r²SCAN predicts that BeS<sub>3</sub>Zn<sub>2</sub> in R3m has a mass density of 3.659 g/cm^3, an average nearest-neighbor distance of 2.216 Å, a lattice constant a of 3.687 Å, a unit cell dimension c of 27.29 Å and a ⟨d<sub>NN</sub>⟩ (Be site, 4-fold coordination) of 2.189 Å. GGA-PBEsol predicts that Nb8MoW in P-1 has a mass density of 9.969 g/cm^3, an average nearest-neighbor distance of 2.774 Å, a lattice constant a of 5.385 Å, a b lattice parameter of 5.390 Å, a unit cell dimension c of 6.450 Å and a Mo–neighbour distance averaged over the 8 closest atoms of 2.774 Å. r²SCAN gives As<sub>4</sub>Ga<sub>5</sub>In<sub>2</sub>Sb<sub>3</sub> in R3m a mass density of 5.455 g/cm^3, an average nearest-neighbor distance of 2.544 Å, a lattice constant a of 4.238 Å, a unit cell dimension c of 72.99 Å and a ⟨d<sub>NN</sub>⟩ (In site, 4-fold coordination) of 2.690 Å. r²SCAN gives PtRu<sub>2</sub>Ti in P4/mmm a mass density of 12.95 g/cm^3, an average nearest-neighbor distance of 2.710 Å, a lattice constant a of 3.833 Å, a unit cell dimension c of 3.885 Å and a ⟨d<sub>NN</sub>⟩ (Ru site, 12-fold coordination) of 2.723 Å. r²SCAN predicts that LiInO2 in I-42d has a mass density of 4.971 g/cm^3, an average nearest-neighbor distance of 2.013 Å, a lattice constant a of 4.599 Å, a unit cell dimension c of 9.714 Å and a ⟨d<sub>NN</sub>⟩ (In site, 4-fold coordination) of 2.064 Å. r²SCAN gives La<sub>3</sub>OZr in Pm-3m a mass density of 6.591 g/cm^3, an average nearest-neighbor distance of 2.757 Å, a lattice constant a of 5.092 Å and a ⟨d<sub>NN</sub>⟩ (Zr site, 12-fold coordination) of 3.600 Å. r²SCAN gives CsKH2 in R3m a mass density of 2.687 g/cm^3, an average nearest-neighbor distance of 2.939 Å, a lattice constant a of 4.138 Å, a unit cell dimension c of 21.75 Å and a ⟨d<sub>NN</sub>⟩ (K site, 6-fold coordination) of 2.891 Å. r²SCAN predicts that CoMgMnNi in F-43m has a mass density of 6.479 g/cm^3, an average nearest-neighbor distance of 2.540 Å, a lattice constant a of 5.866 Å and a ⟨d<sub>NN</sub>⟩ (Mg site, 8-fold coordination) of 2.540 Å. GGA-PBEsol predicts that Au<sub>5</sub>Sn in P-1 has a mass density of 17.02 g/cm^3, an average nearest-neighbor distance of 2.901 Å and a Sn–neighbour distance averaged over the 12 closest atoms of 2.950 Å. When Au5Sn (ζ', hcp, R32) is measured, the density is 17.08 g/cm³. r²SCAN+D3(BJ) predicts that Hf<sub>2</sub>S<sub>4</sub>Se<sub>4</sub>TaW in C2/m has a mass density of 7.460 g/cm^3, an average nearest-neighbor distance of 2.508 Å, a lattice constant a of 12.19 Å, a b lattice parameter of 6.986 Å, a unit cell dimension c of 8.578 Å and a lattice angle β of the conventional cell of 134.7 degrees. r²SCAN+D3(BJ) gives ReS₃TaTe in P3m1 a mass density of 8.316 g/cm^3, an average nearest-neighbor distance of 2.476 Å, a lattice constant a of 3.316 Å, a unit cell dimension c of 12.39 Å and a ⟨d<sub>NN</sub>⟩ (Re site, 6-fold coordination) of 2.548 Å. r²SCAN gives MoPd in Pmma a mass density of 11.22 g/cm^3, an average nearest-neighbor distance of 2.719 Å, a lattice constant a of 4.454 Å, a b lattice parameter of 2.719 Å, a unit cell dimension c of 4.945 Å and a ⟨d<sub>NN</sub>⟩ (Pd site, 12-fold coordination) of 2.769 Å. r²SCAN predicts that AsAu<sub>2</sub>BBa in I4mm has a mass density of 8.608 g/cm^3, an average nearest-neighbor distance of 2.312 Å, a lattice constant a of 4.242 Å, a unit cell dimension c of 13.23 Å and a ⟨d<sub>NN</sub>⟩ (Au site, 2-fold coordination) of 2.217 Å. r²SCAN gives ceria (CeO<sub>2</sub>) in Fm-3m (ε<sub>biax</sub> = -3% in the (110) plane) a mass density of 7.319 g/cm^3, an average nearest-neighbor distance of 2.291 Å, a minimum first-shell coordination distance d<sub>min</sub> of O of 2.291 Å, a distance from O to its farthest first-shell neighbor of 2.377 Å and a lattice strain perpendicular to the (110) planes of 3.265 %. In the lab, unstrained CeO2 (fluorite, Fm-3m) shows a density of 7.216 g/cm³ (299 K, X-ray density). r²SCAN gives TiAl5 in C2/m a mass density of 3.165 g/cm^3, an average nearest-neighbor distance of 2.784 Å, a lattice constant a of 5.011 Å, a b lattice parameter of 8.478 Å, a unit cell dimension c of 4.843 Å and a lattice angle β of the conventional cell of 111.2 degrees. r²SCAN predicts that C₄NbTiW₂ in Pmm2 has a mass density of 11.00 g/cm^3, an average nearest-neighbor distance of 2.172 Å, a lattice constant a of 3.097 Å, a b lattice parameter of 4.369 Å, a unit cell dimension c of 6.206 Å and a ⟨d<sub>NN</sub>⟩ (W site, 6-fold coordination) of 2.185 Å.